First-principles data

formula; space group; theory; result
GeBrF; Pna21; r2SCAN meta-GGA; static dielectric constant ε0 21.6
CaO₆SiTe; P-31c, #163; r2SCAN meta-GGA; atomic volume 11.8 Å³/atom